First-principles data

MnGa (001) [P4/mmm] on top of InGaP2 (001) [P-4m2] [zincblende (100)] by r²SCAN+rVV10 with HSE06 band edges (remark: this method failed a lab check: a barrier's change between two metals on one substrate) → n-type SBH 0.92 eV, p-type SBH 0.86 eV
PdCu on an α-Ga2O3 (11-20) substrate by r²SCAN with HSE06 band edges (remark: this method failed its lab check) → n-type SBH 1.37 eV, p-type SBH 3.25 eV
NiGe on a 6H-SiC (0001) substrate by r²SCAN with HSE06 band edges (remark: this method failed its lab check) → n-type SBH 1.28 eV, p-type SBH 1.63 eV
ThP (100) [Fm-3m] on top of AlP (110) [F-43m] by r²SCAN+rVV10 with HSE06 band edges (remark: this method failed a lab check: a barrier's change between two metals on one substrate) → n-type SBH 0.61 eV, p-type SBH 1.66 eV
Pd(111) on Bi2O3(−101) (bismite structure) by r²SCAN+rVV10 with HSE06 band edges → n-type SBH 1.88 eV
Hf2Si on Si(001), with segregated S by r²SCAN with HSE06 band edges (remark: this method failed its lab check) → n-type SBH 0.31 eV, p-type SBH 0.81 eV
Ta3Sb on 3C-SiC(110) by r²SCAN with HSE06 band edges (remark: this method failed its lab check) → n-type SBH 0.36 eV, p-type SBH 1.87 eV
ReB2 on a Si (110) substrate by r²SCAN with HSE06 band edges (remark: this method failed its lab check) → n-type SBH 0.50 eV, p-type SBH 0.61 eV